* TaNi4PdTe2 [I4/mmm]: r2SCAN meta-GGA calculated density 9.09 g/cm3, cohesive energy 4.67 eV/atom, density of states at the Fermi level 0.521 per eV per atom
* KGdH$_{4}$ [Pnma]: r2SCAN meta-GGA highest magnetic moment on any atom 6.85 μ_B, magnetisation μ$_{0M}$ 0.00 T, energy of the lowest non-ferromagnetic order relative to the ferromagnetic state -5.2 meV per magnetic atom
* Al$_{2}$VO$_{4}$ [Pnma]: r2SCAN+U formation energy per atom -2.96 eV/atom
* CuHgBeAlTe$_{4}$ [Pc]: r2SCAN meta-GGA average volume per atom 27.8 Å3/atom